Calculated properties

Ge$_2$Sb$_4$SeTe$_7$ in Cm, No. 8, -1.6% uniaxial strain along [010] by rVV10 => E(ε) − E(0) 1.344 meV atom⁻¹, σ$_{uniaxial}$ (tensile > 0) -0.842 GPa
Bi2Te3 in R-3m, -2.25% biaxial strain in the (0001) plane, other dimensions held by PBE+D3(BJ) => E(ε) − E(0) 11.66 meV atom⁻¹, direction-averaged in-plane stress σ$_{ip}$ (positive for tension) -2.441 GPa
cubic perovskite SrSnO$_3$, +2% uniaxial strain along [111], other dimensions held by PET-OMat-S+D3(BJ) (machine-learned potential) => E(ε) − E(0) 4.217 meV atom⁻¹, σ$_{uniaxial}$ (tensile > 0) 4.867 GPa
ZrPtS4, sheet, +1.6% uniaxial strain along a shortest lattice vector by PET-OMat-S+D3(BJ) (machine-learned potential) => E(ε) − E(0) 2.315 meV atom⁻¹, uniaxial membrane stress (negative in compression) 1.337 N/m
HfSn$_2$S$_4$Se$_2$, ultrathin sheet, +1.2% biaxial strain in its plane by DFT (PBE) => E(ε) − E(0) 2.683 meV atom⁻¹, average in-plane stress σ$_{2D}$ (+ tensile, − compressive) 0.904 N/m
ordered AlAs$_{0.75}$Sb$_{0.25}$ in Cm, No. 8, +3% biaxial strain in the (010) plane by SevenNet-0+D3(BJ) (machine-learned potential) => E(ε) − E(0) 15.52 meV atom⁻¹, direction-averaged in-plane stress σ$_{ip}$ (positive for tension) 3.374 GPa
Zr$_5$AgSb$_3$ in P6$_3$/mcm, No. 193, -1.6% uniaxial strain along [11-20] by PET-OMat-S (machine-learned potential) => E(ε) − E(0) 2.848 meV atom⁻¹, σ$_{uniaxial}$ (tensile > 0) -2.725 GPa
TiSiO4 in Cmmm, -1.5% uniaxial strain along [100] by DFT (PBE) => E(ε) − E(0) 2.884 meV atom⁻¹, σ$_{uniaxial}$ (tensile > 0) -6.285 GPa
zinc-blende CdTe in F-43m, -0.5% uniaxial strain along [111] by MACE-MPA-0+D3(BJ) (machine-learned potential) => E(ε) − E(0) 0.126 meV atom⁻¹, σ$_{uniaxial}$ (tensile > 0) -0.224 GPa
C in Fd-3m, +1.5% biaxial strain in the (111) plane, other dimensions held by PBE+D4 => E(ε) − E(0) 9.690 meV atom⁻¹, direction-averaged in-plane stress σ$_{ip}$ (positive for tension) 17.68 GPa
Ga$_2$AlInAs$_3$Sb in Pmm2, No. 25, -4.5% biaxial strain in the (010) plane, other dimensions held by GFN1-xTB (tight binding) => E(ε) − E(0) 49.98 meV atom⁻¹, direction-averaged in-plane stress σ$_{ip}$ (positive for tension) -7.686 GPa
HfTi$_2$Nb$_2$N$_5$ in R$\bar{3}$m, No. 166, -2.4% uniaxial strain along [11-20] by PET-MAD-S 1.6 (machine-learned potential) => E(ε) − E(0) 4.994 meV atom⁻¹, σ$_{uniaxial}$ (tensile > 0) -6.332 GPa
SrCu4As2 in R-3m, -3% biaxial strain in the (0001) plane, other dimensions held by DFT (r2SCAN) (remark: doubtful) => E(ε) − E(0) 25.57 meV atom⁻¹
InGaO$_3$ in Cm, No. 8, +1.6% uniaxial strain along [001] by DFT (PBEsol) => E(ε) − E(0) 1.280 meV atom⁻¹, σ$_{uniaxial}$ (tensile > 0) 2.174 GPa
InGaAlAs$_3$ in Cm, No. 8, -1% uniaxial strain along [001] by SevenNet-l3i5 (machine-learned potential) => E(ε) − E(0) 0.421 meV atom⁻¹, σ$_{uniaxial}$ (tensile > 0) -0.521 GPa
CdAs$_2$ in I4$_1$22, No. 98, -1% biaxial strain in the (001) plane by PET-OMAD-S (machine-learned potential) => E(ε) − E(0) 0.748 meV atom⁻¹, direction-averaged in-plane stress σ$_{ip}$ (positive for tension) -0.484 GPa
Ti$_2$IrNiSi$_2$ in P2$_1$/m, No. 11, -1.5% uniaxial strain along [001] by PET-OMat-S (machine-learned potential) => E(ε) − E(0) 2.233 meV atom⁻¹, σ$_{uniaxial}$ (tensile > 0) -3.372 GPa
Sr$_2$ZrSnO$_6$ in I4/m, No. 87, +1.5% biaxial strain in the (001) plane by PET-MAD-S 1.6 (machine-learned potential) => E(ε) − E(0) 5.369 meV atom⁻¹, direction-averaged in-plane stress σ$_{ip}$ (positive for tension) 4.155 GPa
RuPdGe2 in Pmn21, +1.5% biaxial strain in the (100) plane by DFT (r2SCAN) => E(ε) − E(0) 6.463 meV atom⁻¹, direction-averaged in-plane stress σ$_{ip}$ (positive for tension) 4.576 GPa
HfSiSe in P4/nmm, +2% biaxial strain in the (001) plane by DFT (r2SCAN) (remark: doubtful) => E(ε) − E(0) 9.449 meV atom⁻¹
WMo6 in Fmmm, +1.5% biaxial strain in the (001) plane by EAM (force field) => E(ε) − E(0) 9.784 meV atom⁻¹, direction-averaged in-plane stress σ$_{ip}$ (positive for tension) 6.476 GPa
ordered Sc$_{0.5}$In$_{0.5}$N in P4/mmm, No. 123, -1% uniaxial strain along [110] by SevenNet-l3i5+D3(BJ) (machine-learned potential) => E(ε) − E(0) 1.134 meV atom⁻¹, σ$_{uniaxial}$ (tensile > 0) -3.067 GPa
bcc Fe in Im$\bar{3}$m, No. 229, -2.4% uniaxial strain along [001] by EAM (force field) => E(ε) − E(0) 2.731 meV atom⁻¹, σ$_{uniaxial}$ (tensile > 0) -3.013 GPa
B2 CuZr, +1% uniaxial strain along [110] by EAM (force field) => E(ε) − E(0) 0.839 meV atom⁻¹, σ$_{uniaxial}$ (tensile > 0) 1.590 GPa
ordered Si$_{0.5}$Ge$_{0.25}$Sn$_{0.25}$ in Pmm2, No. 25, +1.5% shear strain between [100] and [001] by PET-MAD-S 1.6 (machine-learned potential) => E(ε) − E(0) 0.889 meV atom⁻¹, shear stress component 0.747 GPa
Rb$_2$SBr$_3$I$_3$ in R3m, No. 160, +3% shear strain between [0001] and [1-100] by PET-OMat-S+D3(BJ) (machine-learned potential) => E(ε) − E(0) 0.608 meV atom⁻¹, shear stress component 0.190 GPa
HfSn$_3$O$_8$ in Pmmm, No. 47, +3% biaxial strain in the (010) plane by PET-OMat-S (machine-learned potential) => E(ε) − E(0) 30.96 meV atom⁻¹, direction-averaged in-plane stress σ$_{ip}$ (positive for tension) 12.23 GPa
Li4Co3OF8 in Cm, +2% biaxial strain in the (100) plane by SevenNet-0 (machine-learned potential) => E(ε) − E(0) 2.889 meV atom⁻¹, direction-averaged in-plane stress σ$_{ip}$ (positive for tension) 2.285 GPa
Ta$_2$VC$_3$ in Immm, No. 71, +2.4% biaxial strain in the (100) plane, other dimensions held by PET-MAD-S 1.6 (machine-learned potential) => E(ε) − E(0) 21.20 meV atom⁻¹, direction-averaged in-plane stress σ$_{ip}$ (positive for tension) 12.91 GPa
BeZnSe$_2$ in P3m1, No. 156, +1.5% shear strain between [0001] and [11-20] by DFT (PBE) => E(ε) − E(0) 0.433 meV atom⁻¹, shear stress component 0.453 GPa
delafossite PdCoO$_2$ in R$\bar{3}$m, No. 166, +2.4% uniaxial strain along [11-20] by DFT (PBEsol) => E(ε) − E(0) 4.195 meV atom⁻¹, σ$_{uniaxial}$ (tensile > 0) 5.438 GPa
WGeSi in Cmmm, No. 65, +2.4% biaxial strain in the (001) plane, other dimensions held by SevenNet-l3i5 (machine-learned potential) => E(ε) − E(0) 24.61 meV atom⁻¹, direction-averaged in-plane stress σ$_{ip}$ (positive for tension) 10.33 GPa